monoclinic hafnium oxide, calcium–silicon defect pair (CaHf–SiHf), charge -1, spin 1/2, about C1 symmetry, nucleus: O with 1 Si at 1.73 Å, 1 Hf at 2.24 Å and 1 Ca at 2.78 Å, with the most spin by r2SCAN on HSE06 geometries (remark: this charge is never the stable one) -> CQ(¹⁷O) 7.76 MHz, local spin population from Voronoi analysis 0.477 electrons
4H-silicon carbide, phosphorus–oxygen defect pair (P_C–Oᵢ), 4H polytype, charge 0, spin 1/2, on the quasi-cubic site of C, about C1 symmetry, nucleus: O with 1 P at 1.56 Å and 1 Si at 1.62 Å, part of the defect, 1.62 Å from the atom with the most spin by r2SCAN on HSE06 geometries (remark: this charge is never the stable one; probably depends on the cell's size; sensitive to the k-mesh) -> CQ(¹⁷O) -5.34 MHz, local spin population from Voronoi analysis 0.016 electrons
θ-Al2O3 [C2/m], N on O's site next to a vacancy of Al, charge +1, spin 1/2, on the Al site with 4 O at a mean 1.77 Å and the O site with 3 Al at a mean 1.83 Å, about C1 symmetry, nucleus: O with 1 N at 1.20 Å and 2 Al at 2.00 to 2.07 Å, 1.2 Å from the atom with the most spin by HSE06 (remark: the sign means little, as η is near 1) -> CQ(¹⁷O) -5.61 MHz, EFG asymmetry parameter η 0.98
monoclinic zirconia [P2₁/c], magnesium–hydrogen defect pair (Mg_Zr–Hᵢ), charge 0, spin 1/2, about C1 symmetry, nucleus: O with 1 Mg at 2.12 Å and 3 Zr at 2.15 to 2.26 Å, 2.61 Å from the atom with the most spin by DD-PBE0 on HSE06 geometries (remark: this charge is never the stable one; the sign means little, as η is near 1) -> CQ(¹⁷O) -0.78 MHz
beta-gallium oxide, lithium–vacancy defect pair (LiGa–VO), charge -1, spin 1/2, on the O site with 3 Ga at a mean 1.91 Å and the Ga site with 6 O at a mean 2.00 Å, about C1 symmetry, nucleus: O with 3 Ga at 1.84 to 1.95 Å, 3.53 Å from the atom with the most spin by r2SCAN on HSE06 geometries (remark: this charge is never the stable one) -> CQ(¹⁷O) 5.68 MHz, local spin population from Voronoi analysis 0.018 electrons
α-quartz germanium dioxide, fluorine–silicon defect pair (FO–SiGe), charge 0, spin 1/2, about C1 symmetry, nucleus: O with 2 Ge at 1.74 to 1.77 Å, 1.77 Å from the atom with the most spin by r2SCAN on HSE06 geometries (remark: this charge is never the stable one) -> CQ(¹⁷O) -6.59 MHz, local spin population from Voronoi analysis 0.117 electrons
anatase titanium dioxide [I4₁/amd], aluminum–nitrogen defect pair (AlTi–NO), charge +1, spin 1/2, about Cs symmetry, nucleus: O with 3 Ti at 1.92 to 1.99 Å, 3.68 Å from the atom with the most spin, mean of 2 alike by r2SCAN on HSE06 geometries -> CQ(¹⁷O) -0.95 MHz, local spin population from Voronoi analysis 0.007 electrons
cubic yttrium oxide [Ia3̄], substitutional scandium on the yttrium site (ScY), charge +1, spin 1/2, on the Y site with 6 O at a mean 2.28 Å, about C1 symmetry, nucleus: O with 1 Sc at 2.18 Å and 3 Y at 2.27 to 2.38 Å, 2.85 Å from the atom with the most spin by r2SCAN on HSE06 geometries -> CQ(¹⁷O) 1.52 MHz, local spin population from Voronoi analysis 0.084 electrons